At the rVV10 level, Au3Te6Br2Cl (space group P1) shows a polycrystalline transverse sound velocity of 1.166 km s⁻¹ and a Θ_D (elastic) of 125.2 K.